When a (001)-oriented alpha-caesium perrhenate surface in No. 141 (11.0 Å thick film) is calculated with HSE06@PBE, the calculated minimum direct energy gap is 5.911 eV.
We ran r²SCAN on a (101̄0)-oriented Ra₂SrPo₃ surface in No. 164 (8.7 Å thick film) and found that its calculated minimum direct energy gap is 1.462 eV.
We ran r2SCAN+D3(BJ) on a sheet of Sn3PtS8 in P2/m (2 layers) and found that its calculated minimum direct energy gap is 1.984 eV.
We ran HSE on MgAcReO6 in P312 and found that its calculated minimum direct energy gap is 3.195 eV and its hole effective mass mh* harmonically averaged over directions is 2.083 mₑ.
When the (110) surface of CsK2Sb in Fm-3m (9.1 Å film) is calculated with HSEsol, the calculated minimum direct energy gap is 0.594 eV. When CsK2Sb (cubic, Fm-3m) is measured, the band gap is 1.0 eV (p-type photocathode).
When a thin (110)-oriented layer of magnesium difluoride (MgF₂) (film thickness ~10 Å) is calculated with HISS, the calculated minimum direct energy gap is 9.259 eV.
When a sheet of Pb2CdO2I2 in C2/m (1 layer) is calculated with r²SCAN, the calculated minimum direct energy gap is 2.994 eV.
We ran HSEsol on a two-dimensional (2D) nanosheet of Hf₂S₂SeTe in No. 6 (2-layer) and found that its calculated minimum direct energy gap is 0.567 eV.